{"formula": "gas-phase protolysis Ru(EtCp)2 + HCl → Ru(EtCp)Cl + EtCpH", "case": "EtCpH: 1-ethylcyclopentadiene", "xc": "ωB97X-D3(BJ)", "Ru-C distance (reacting bond in the first reactant) [Å]": 2.16, "Ru-C Mayer bond order (reacting bond in the first reactant)": 2.42, "Hirshfeld charge on the Ru in the first reactant [e]": 0.30, "H-Cl distance (reacting bond in the second reactant) [Å]": 1.28, "H-Cl Mayer bond order (reacting bond in the second reactant)": 0.99}
{"formula": "otherwise H-terminated Ge(001)-(2×1)", "case": "reaction SnH3* → SnH* + H2(g) (elimination from an adsorbed fragment; the group's H leaves with one of its own H atoms) at the two atoms of one dimer (Ge-SnH3 and Ge-H), 2.56 nm² cell", "xc": "r2SCAN+rVV10", "remark": "the surface rearranged as it relaxed", "H-H distance at the transition state (a bond that the reaction forms) [Å]": 1.27, "Sn-H distance at the transition state (a bond that the reaction breaks, shorter of two) [Å]": 1.85, "Sn-H distance at the transition state (a bond that the reaction breaks, longer of two) [Å]": 1.98, "lower bound on the transition state's imaginary frequency [cm-1]": 993}